First-principles data

Calculations on the (100) surface of cerium nickel borocarbide in I4/mmm (5.4 Å film) with DFT (PBEsol) yield an average nearest-neighbor distance ⟨dNN⟩ of 1.830 Å, a height difference between the highest and lowest nuclei in the film of 3.734 Å and a shortest interatomic distance d_min of 1.460 Å.
Calculations on the (110) surface of rutile titanium dioxide (6.6 Å film) with DFT (PBE) yield an average nearest-neighbor distance ⟨dNN⟩ of 1.860 Å, a height difference between the highest and lowest nuclei in the film of 6.011 Å and a shortest interatomic distance d_min of 1.781 Å.
With DFT (r2SCAN), we obtain for the (101) surface of t-zirconia (14.7 Å film) an average nearest-neighbor distance ⟨dNN⟩ of 2.067 Å, a height difference between the highest and lowest nuclei in the film of 13.48 Å and a shortest interatomic distance d_min of 2.037 Å.
With DFT (PBEsol), we obtain for the (010) surface of Ta2NbC3 in Immm (8.9 Å film) an average nearest-neighbor distance ⟨dNN⟩ of 2.125 Å, a height difference between the highest and lowest nuclei in the film of 6.765 Å and a shortest interatomic distance d_min of 2.035 Å.
Calculations on the (11-20) surface of Co1 Ni1 Si4 in R-3m (3.7 Å film) with DFT (LDA) yield an average nearest-neighbor distance ⟨dNN⟩ of 2.263 Å, a height difference between the highest and lowest nuclei in the film of 2.021 Å and a shortest interatomic distance d_min of 2.248 Å.
With DFT (r2SCAN), we obtain for a two-dimensional crystal of S5 Se1 Sn2 Zr1 an average nearest-neighbor distance ⟨dNN⟩ of 2.583 Å, a thickness d from the bottommost to the topmost atom of 3.116 Å, an a of 3.700 Å, a cell parameter along the b axis of 19.34 Å, a mean S–neighbor distance (3 nearest neighbors) of 2.584 Å and a mean Se–neighbor distance (3 nearest neighbors) of 2.691 Å.
Calculations on the (001) surface of orthorhombic KO₄Cl (3.6 Å film) with DFT (PBEsol) yield an average nearest-neighbor distance ⟨dNN⟩ of 1.681 Å, a height difference between the highest and lowest nuclei in the film of 2.593 Å and a shortest interatomic distance d_min of 1.457 Å.
With DFT (PBE), we obtain for the (010) surface of ZrNiSi2 in Pmn21 (5.7 Å film) an average nearest-neighbor distance ⟨dNN⟩ of 2.428 Å, a height difference between the highest and lowest nuclei in the film of 3.839 Å and a shortest interatomic distance d_min of 2.327 Å.